Relaxed structures from a DFT study of Sn on Ge's site next to a vacancy of Si in SiGe (F-43m); an ordered alloy

They can include metastable forms, forms that only their symmetry keeps from distorting, and reference structures, such as a clean host or a free molecule. Many lattices were held, and may come from another functional. Learned potentials proposed many of the starting structures, and made any amorphous part.

A supercell with the defect (107 Ge, 107 Si and 1 Sn atoms, net moment 2 μB), relaxed in HSE06:
215
Lattice="-0.0001 0 -16.6403 16.6402 0 0.0001 0 -16.6402 0" pbc="T T T"
Ge 16.635 -16.629 -16.635
Ge 13.902 -13.842 -16.636
Ge 11.082 -5.541 -16.635
Ge 16.613 -5.519 -16.632
Ge 8.296 -2.809 -16.636
Ge 13.774 -2.681 -16.606
Si 1.39 -15.252 -15.252
Si 6.964 -15.277 -15.278
Si 12.558 -15.338 -15.342
Si 4.179 -12.493 -15.259
Si 9.73 -12.511 -15.278
Si 6.946 -9.725 -15.259
Si 12.481 -9.709 -15.256
Si 9.705 -6.937 -15.252
Si 15.254 -6.936 -15.252
Si 1.389 -4.161 -15.252
Si 9.791 -1.464 -15.342
Si 4.162 -1.388 -15.256
Si 15.275 -12.457 -15.246
Si 1.4 -9.705 -15.249
Si 4.158 -6.947 -15.249
Si 6.91 -4.182 -15.246
Si 12.481 -4.172 -15.236
Si 15.265 -1.388 -15.236
Ge 13.901 -16.637 -13.85
Ge 0.01 -13.863 -13.864
Ge 5.574 -13.884 -13.883
Ge 11.123 -13.94 -13.942
Ge 2.792 -11.102 -13.872
Ge 8.337 -11.121 -13.883
Ge 13.871 -11.09 -13.866
Ge 0.005 -8.322 -13.865
Ge 5.555 -8.339 -13.872
Ge 11.094 -8.324 -13.869
Ge 2.775 -5.551 -13.865
Ge 8.317 -5.557 -13.864
Ge 13.876 -5.564 -13.855
Ge 0.017 -2.783 -13.855
Ge 5.543 -2.778 -13.866
Ge 11.09 -2.808 -13.851
Ge 2.777 -0.001 -13.869
Ge 8.393 -0.03 -13.942
Si 4.178 -15.259 -12.493
Si 9.731 -15.278 -12.514
Si 15.274 -15.248 -12.461
Si 1.401 -12.481 -12.48
Si 6.947 -12.494 -12.493
Si 12.489 -12.518 -12.519
Si 4.166 -9.713 -12.481
Si 9.712 -9.725 -12.493
Si 15.255 -9.704 -12.474
Si 1.385 -6.932 -12.475
Si 6.934 -6.948 -12.481
Si 12.478 -6.943 -12.472
Si 4.157 -4.161 -12.474
Si 9.701 -4.18 -12.461
Si 15.255 -4.161 -12.477
Si 1.395 -1.385 -12.472
Si 6.971 -1.396 -12.518
Si 12.487 -1.394 -12.492
Ge 2.791 -13.873 -11.101
Ge 8.338 -13.885 -11.122
Ge 13.87 -13.868 -11.092
Ge 0.008 -11.096 -11.094
Ge 5.558 -11.105 -11.105
Ge 11.101 -11.118 -11.118
Ge 2.776 -8.323 -11.095
Ge 8.326 -8.338 -11.101
Ge 13.871 -8.319 -11.081
Ge 5.549 -5.554 -11.094
Ge 11.096 -5.562 -11.08
Ge 16.638 -5.545 -11.08
Ge 2.771 -2.778 -11.08
Ge 8.321 -2.777 -11.092
Ge 13.867 -2.774 -11.092
Ge 0.014 -0.003 -11.08
Ge 5.572 -0.007 -11.118
Ge 11.106 -0.013 -11.101
Si 6.947 -15.26 -9.725
Si 12.481 -15.257 -9.709
Si 1.396 -15.25 -9.707
Si 4.165 -12.48 -9.713
Si 9.713 -12.494 -9.725
Si 15.254 -12.477 -9.705
Si 1.387 -9.705 -9.705
Si 6.933 -9.712 -9.713
Si 12.477 -9.712 -9.711
Si 4.158 -6.934 -9.705
Si 9.702 -6.944 -9.707
Si 15.247 -6.924 -9.691
Si 1.377 -4.154 -9.691
Si 6.93 -4.161 -9.705
Si 12.479 -4.159 -9.703
Si 4.165 -1.384 -9.711
Si 9.71 -1.388 -9.709
Si 15.252 -1.386 -9.703
Ge 0.003 -13.867 -8.322
Ge 5.554 -13.872 -8.34
Ge 11.095 -13.87 -8.323
Ge 2.776 -11.094 -8.323
Ge 8.325 -11.101 -8.34
Ge 13.87 -11.085 -8.32
Ge -0.001 -8.315 -8.316
Ge 5.547 -8.323 -8.323
Ge 11.095 -8.308 -8.314
Ge 2.768 -5.546 -8.316
Ge 8.32 -5.55 -8.322
Ge 13.86 -5.533 -8.299
Ge 5.538 -2.777 -8.32
Ge 11.095 -2.77 -8.317
Ge 16.626 -2.766 -8.299
Ge 2.761 -0.001 -8.314
Ge 8.323 -0.001 -8.323
Ge 13.864 -0.001 -8.317
Si 4.157 -15.25 -6.949
Si 9.707 -15.253 -6.934
Si 15.252 -15.253 -6.933
Si 1.384 -12.476 -6.933
Si 6.933 -12.48 -6.949
Si 12.477 -12.474 -6.941
Si 4.157 -9.704 -6.934
Si 9.703 -9.704 -6.949
Si 15.247 -9.692 -6.927
Si 1.377 -6.924 -6.925
Si 6.929 -6.931 -6.933
Si 12.472 -6.907 -6.907
Si 4.145 -4.153 -6.927
Si 9.706 -4.159 -6.933
Si 15.236 -4.143 -6.906
Si 1.36 -1.378 -6.908
Si 6.927 -1.384 -6.941
Si 12.471 -1.377 -6.921
Ge 2.776 -13.867 -5.554
Ge 8.316 -13.863 -5.559
Ge 13.876 -13.854 -5.561
Ge 5.548 -11.095 -5.556
Ge 11.095 -11.078 -5.563
Ge 8.32 -8.322 -5.554
Ge 8.307 -2.784 -5.561
Ge 5.531 -0.002 -5.563
Ge 11.085 -16.632 -5.53
Ge 16.598 -16.632 -5.502
Ge 16.638 -11.079 -5.548
Ge 2.767 -8.314 -5.547
Ge 13.862 -8.3 -5.535
Ge 5.532 -5.545 -5.548
Ge 11.085 -5.505 -5.502
Ge 16.627 -5.534 -5.534
Ge 2.753 -2.768 -5.535
Ge 13.846 -2.752 -5.511
Si 1.388 -15.251 -4.159
Si 6.911 -15.247 -4.184
Si 12.484 -15.235 -4.162
Si 4.158 -12.476 -4.163
Si 9.7 -12.457 -4.184
Si 15.255 -12.474 -4.163
Si 1.378 -9.692 -4.155
Si 6.929 -9.704 -4.163
Si 12.48 -9.702 -4.161
Si 4.145 -6.925 -4.155
Si 9.705 -6.935 -4.159
Si 6.927 -4.162 -4.163
Si 4.155 -1.386 -4.161
Si 9.688 -1.391 -4.161
Si 15.237 -6.908 -4.145
Si 1.361 -4.144 -4.145
Si 12.449 -4.077 -4.074
Si 15.171 -1.356 -4.074
Ge 8.296 -16.635 -2.811
Ge 0.016 -13.851 -2.784
Ge 5.544 -13.867 -2.78
Ge 11.088 -13.842 -2.811
Ge 2.773 -11.083 -2.779
Ge 8.32 -11.091 -2.78
Ge 13.867 -11.091 -2.775
Ge 5.536 -8.32 -2.779
Ge 11.094 -8.318 -2.771
Ge 16.627 -8.3 -2.769
Ge 8.304 -5.563 -2.784
Ge 2.754 -5.534 -2.769
Ge 13.848 -5.514 -2.752
Ge 5.544 -2.774 -2.775
Ge 16.608 -2.754 -2.752
Ge 2.771 -0.001 -2.771
Ge 13.748 -16.608 -2.644
Ge 11.063 -2.654 -2.643
Si 9.782 -15.328 -1.47
Si 4.163 -15.256 -1.389
Si 15.263 -15.23 -1.387
Si 1.396 -12.471 -1.384
Si 6.969 -12.516 -1.397
Si 12.486 -12.488 -1.395
Si 4.169 -9.715 -1.385
Si 9.709 -9.709 -1.389
Si 15.253 -9.702 -1.387
Si 1.37 -6.917 -1.381
Si 6.925 -6.943 -1.384
Si 12.473 -6.926 -1.38
Si 4.156 -4.159 -1.387
Si 9.683 -4.169 -1.388
Si 15.19 -4.097 -1.355
Si 1.38 -1.38 -1.38
Si 6.942 -1.393 -1.395
Sn 11.553 -0.46 -0.486
Ge 2.778 -13.869 -0.001
Ge 8.387 -13.934 -0.029
Ge 0.015 -11.078 -0.002
Ge 5.572 -11.118 -0.007
Ge 11.106 -11.1 -0.013
Ge 2.772 -8.319 -0.002
Ge 8.322 -8.325 -0.001
Ge 13.865 -8.318 0
Ge 5.531 -5.562 -0.003
Ge 2.771 -2.771 0
Ge 5.553 -0.012 -0.013

A supercell with the defect (107 Ge, 107 Si and 1 Sn atoms), relaxed in HSE06:
215
Lattice="-0.0001 0 -16.6403 16.6402 0 0.0001 0 -16.6402 0" pbc="T T T"
Ge 13.866 -8.314 -16.638
Ge 11.105 -5.526 -16.623
Ge 16.584 -5.491 -16.628
Ge 2.766 -2.772 -16.638
Ge 13.698 -2.607 -16.614
Ge 16.616 -0.012 -16.625
Si 12.556 -15.354 -15.334
Si 1.381 -15.262 -15.256
Si 6.972 -15.28 -15.28
Si 4.176 -12.497 -15.263
Si 9.732 -12.519 -15.28
Si 15.27 -12.468 -15.25
Si 1.399 -9.711 -15.253
Si 6.949 -9.723 -15.263
Si 12.482 -9.71 -15.259
Si 4.164 -6.946 -15.253
Si 9.714 -6.93 -15.255
Si 6.921 -4.176 -15.25
Si 9.809 -1.463 -15.335
Si 4.163 -1.389 -15.259
Si 15.256 -6.936 -15.248
Si 1.388 -4.162 -15.247
Si 12.504 -4.163 -15.223
Si 15.255 -1.412 -15.225
Ge 0.007 -13.869 -13.867
Ge 5.577 -13.886 -13.889
Ge 11.125 -13.948 -13.94
Ge 2.792 -11.103 -13.875
Ge 8.339 -11.123 -13.889
Ge 13.87 -11.095 -13.87
Ge 0.012 -8.327 -13.868
Ge 5.556 -8.339 -13.874
Ge 11.097 -8.324 -13.871
Ge 2.78 -5.558 -13.867
Ge 8.322 -5.554 -13.867
Ge 5.548 -2.776 -13.87
Ge 2.777 -0.004 -13.872
Ge 8.402 -0.033 -13.941
Ge 13.883 -5.566 -13.844
Ge 0.018 -2.789 -13.844
Ge 11.097 -2.816 -13.841
Ge 13.909 -0.004 -13.842
Si 4.178 -15.26 -12.499
Si 9.731 -15.278 -12.509
Si 15.277 -15.251 -12.458
Si 1.401 -12.484 -12.485
Si 6.945 -12.493 -12.497
Si 12.488 -12.521 -12.52
Si 4.167 -9.715 -12.481
Si 9.713 -9.725 -12.498
Si 15.258 -9.709 -12.479
Si 1.39 -6.936 -12.476
Si 6.936 -6.948 -12.484
Si 12.483 -6.949 -12.468
Si 4.162 -4.164 -12.479
Si 9.703 -4.184 -12.457
Si 15.265 -4.172 -12.463
Si 1.402 -1.39 -12.469
Si 6.974 -1.395 -12.52
Si 12.493 -1.4 -12.484
Ge 2.792 -13.873 -11.105
Ge 8.335 -13.882 -11.124
Ge 13.873 -13.868 -11.093
Ge 0.011 -11.098 -11.098
Ge 5.558 -11.105 -11.105
Ge 11.1 -11.117 -11.123
Ge 2.779 -8.326 -11.093
Ge 8.326 -8.339 -11.105
Ge 13.878 -8.33 -11.08
Ge 0.009 -5.556 -11.072
Ge 5.55 -5.557 -11.097
Ge 11.098 -5.567 -11.079
Ge 2.783 -2.784 -11.08
Ge 8.321 -2.78 -11.093
Ge 13.876 -2.782 -11.087
Ge 0.02 -0.005 -11.08
Ge 5.57 -0.007 -11.123
Ge 11.107 -0.014 -11.1
Si 1.402 -15.25 -9.706
Si 6.94 -15.255 -9.731
Si 12.482 -15.256 -9.712
Si 4.164 -12.48 -9.714
Si 9.708 -12.487 -9.731
Si 15.256 -12.475 -9.705
Si 1.387 -9.706 -9.703
Si 6.933 -9.711 -9.714
Si 12.477 -9.716 -9.714
Si 4.159 -6.934 -9.703
Si 9.703 -6.949 -9.705
Si 15.252 -6.934 -9.689
Si 1.387 -4.158 -9.689
Si 6.928 -4.162 -9.705
Si 12.482 -4.164 -9.702
Si 4.169 -1.383 -9.714
Si 9.709 -1.388 -9.712
Si 15.257 -1.388 -9.702
Ge 0.009 -13.866 -8.324
Ge 5.551 -13.872 -8.341
Ge 11.092 -13.861 -8.339
Ge 2.776 -11.095 -8.322
Ge 8.325 -11.098 -8.341
Ge 13.874 -11.078 -8.32
Ge 0.002 -8.318 -8.306
Ge 5.548 -8.322 -8.322
Ge 11.097 -8.316 -8.315
Ge 8.319 -5.555 -8.324
Ge 2.772 -5.549 -8.305
Ge 13.865 -5.539 -8.3
Ge 5.53 -2.78 -8.319
Ge 11.093 -2.772 -8.322
Ge 16.633 -2.771 -8.3
Ge 2.769 -0.003 -8.314
Ge 8.314 0.001 -8.339
Ge 13.865 0 -8.322
Si 9.695 -15.242 -6.954
Si 6.928 -12.475 -6.952
Si 15.254 -15.252 -6.937
Si 4.155 -15.248 -6.943
Si 1.384 -12.475 -6.93
Si 12.474 -12.467 -6.948
Si 4.157 -9.704 -6.932
Si 9.701 -9.702 -6.944
Si 15.247 -9.691 -6.917
Si 1.378 -6.925 -6.918
Si 6.927 -6.93 -6.929
Si 12.474 -6.912 -6.912
Si 4.144 -4.153 -6.917
Si 9.705 -4.16 -6.937
Si 15.24 -4.146 -6.911
Si 1.365 -1.38 -6.911
Si 6.919 -1.38 -6.948
Si 12.471 -1.377 -6.934
Ge 11.077 -16.622 -5.565
Ge 8.311 -13.857 -5.563
Ge 13.875 -13.848 -5.571
Ge 5.545 -11.092 -5.55
Ge 11.093 -11.076 -5.558
Ge 8.302 -2.781 -5.571
Ge 5.529 0.001 -5.558
Ge 16.601 -16.637 -5.513
Ge 2.771 -13.866 -5.548
Ge -0.001 -11.082 -5.539
Ge 2.769 -8.316 -5.542
Ge 8.319 -8.317 -5.548
Ge 13.859 -8.297 -5.527
Ge 5.535 -5.545 -5.538
Ge 11.09 -5.509 -5.515
Ge 16.627 -5.533 -5.529
Ge 2.75 -2.765 -5.527
Ge 13.848 -2.753 -5.525
Si 1.381 -15.257 -4.157
Si 6.911 -15.24 -4.182
Si 12.467 -15.222 -4.189
Si 4.153 -12.473 -4.159
Si 9.693 -12.457 -4.182
Si 15.251 -12.48 -4.158
Si 6.926 -9.699 -4.159
Si 12.479 -9.701 -4.156
Si 9.71 -6.929 -4.157
Si 6.934 -4.158 -4.158
Si 4.154 -1.385 -4.155
Si 9.677 -1.374 -4.189
Si 1.376 -9.69 -4.149
Si 4.143 -6.922 -4.149
Si 15.235 -6.9 -4.136
Si 1.353 -4.14 -4.136
Si 12.454 -4.084 -4.095
Si 15.175 -1.359 -4.093
Ge 8.302 -16.627 -2.809
Ge 5.542 -13.864 -2.777
Ge 16.629 -13.881 -2.776
Ge 11.081 -13.848 -2.809
Ge 2.761 -11.089 -2.774
Ge 8.317 -11.088 -2.778
Ge 13.865 -11.092 -2.772
Ge 5.542 -8.307 -2.774
Ge 11.097 -8.313 -2.765
Ge 16.624 -8.297 -2.763
Ge 2.75 -5.53 -2.763
Ge 8.335 -5.537 -2.775
Ge 5.546 -2.771 -2.772
Ge 2.765 -0.003 -2.764
Ge 13.738 -16.611 -2.705
Ge 13.847 -5.5 -2.744
Ge 16.592 -2.753 -2.743
Ge 11.063 -2.65 -2.709
Si 9.819 -15.365 -1.457
Si 4.162 -15.258 -1.388
Si 15.235 -15.265 -1.384
Si 1.381 -12.489 -1.386
Si 6.974 -12.521 -1.397
Si 12.484 -12.495 -1.397
Si 4.162 -9.709 -1.386
Si 9.711 -9.709 -1.388
Si 15.251 -9.703 -1.384
Si 1.352 -6.899 -1.374
Si 6.942 -6.928 -1.386
Si 12.476 -6.918 -1.375
Si 4.156 -4.157 -1.384
Si 9.718 -4.144 -1.382
Si 1.371 -1.382 -1.376
Si 6.948 -1.39 -1.397
Si 15.145 -4.052 -1.338
Sn 11.625 -0.531 -0.482
Ge 8.406 -13.953 -0.038
Ge 2.772 -13.878 -0.002
Ge 13.894 -13.857 0.001
Ge 0.01 -11.087 -0.004
Ge 5.571 -11.118 -0.009
Ge 11.105 -11.104 -0.013
Ge 2.76 -8.307 -0.002
Ge 8.33 -8.319 -0.002
Ge 5.54 -5.557 -0.004
Ge 8.31 -2.801 0.001
Ge 5.557 -0.012 -0.013
